## MnCuAs (space group Pnma)
r²SCAN shifted to the HSE06 gap results
calculated offset of the absorption onset above the band gap: 0.27 eV
lowest photon energy with direct absorption coefficient α_dir ≥ 10 μm⁻¹: 1.06 eV
α_dir(589 nm): 61 per μm
η_max of an ideal 0.5 μm thick solar cell (direct transitions only): 7.3 %

## triclinic F19MgO5V6 (space group P1)
r²SCAN+U+rVV10 results
in-plane me*: 9.9 mₑ
electron density-of-states effective mass: 12 mₑ
NC (300 K): 1.1e+21 per cm³
energy offset of the next same-spin conduction band: 0.00 eV
effective mass (holes): 12 mₑ
mh* (∥ layers): 7.7 mₑ

## orthorhombic Ca2GaPt2 (space group Immm)
r2SCAN results
PDOS(EF) of calcium 3d orbitals per eV per atom of Ca: 0.21
PDOS(EF) of platinum 5d orbitals per eV per atom of Pt: 0.18
PDOS(EF) of gallium 4s orbitals per eV per atom of Ga: 0.048
PDOS(EF) of gallium 4p orbitals per eV per atom of Ga: 0.75

## monoclinic AuClI2Rb4 (space group P2/m)
r²SCAN+rVV10 results
average electron effective mass: 0.84 mₑ

## tetragonal GeS4Sc5 (space group I4/m)
r2SCAN results
C16: 23.3 GPa

## monoclinic Eu2O6TaTm (space group C2/m)
r2SCAN results
formation enthalpy: -3.5 eV atom⁻¹

## tetragonal AlLaPt2Si (space group P4/nmm)
r2SCAN results
PDOS(EF) of lanthanum 5d orbitals per eV per atom of La: 0.82
PDOS(EF) of lanthanum 4f orbitals per eV per atom of La: 0.086
PDOS(EF) of platinum 5d orbitals per eV per atom of Pt: 0.35
PDOS(EF) of aluminum 3p orbitals per eV per atom of Al: 0.59
PDOS(EF) of silicon 3p orbitals per eV per atom of Si: 0.47

## orthorhombic rubidium tetrafluoroferrate(III) (space group Pbcm)
r²SCAN+U results
average Bader charge of Rb: 0.92 e
average Bader charge of Fe: 2.15 e
average Bader charge of F: -0.77 e

## monoclinic CaCl5InPb (space group C2/c)
r²SCAN+rVV10 results
main component Vzz of the EFG tensor at Ca: 2.20 ×10²¹ V/m²
asymmetry parameter of the electric field gradient at Ca: 0.38
magnitude of the Ca quadrupole coupling constant: 2.17 MHz
maximum calcium nuclear quadrupole resonance (NQR) frequency: 0.459 MHz
main component Vzz of the EFG tensor at Pb: 7.58 ×10²¹ V/m²
asymmetry parameter of the electric field gradient at Pb: 0.08

## monoclinic AuF3H2K6 (space group C2/m)
r2SCAN results
electron mass 24° off the [10−1] direction: 0.48 mₑ
b-axis electron effective mass: 0.66 mₑ
electron mass 18° off the [101] direction: 0.73 mₑ

## hexagonal CoHo6Te2 (space group P-62m)
r²SCAN+rVV10 results
PDOS(EF) of holmium 5d orbitals per eV per atom of Ho: 0.94
PDOS(EF) of cobalt 3d orbitals per eV per atom of Co: 0.82
PDOS(EF) of tellurium 5s orbitals per eV per atom of Te: 0.008
PDOS(EF) of tellurium 5p orbitals per eV per atom of Te: 0.061

## tetragonal F7Mg2Tl3 (space group I4/mmm)
r²SCAN shifted to the HSE06 gap results
index of refraction at 589 nm for light polarized perpendicular to the c-axis: 1.87
refractive index nc at 589 nm: 1.85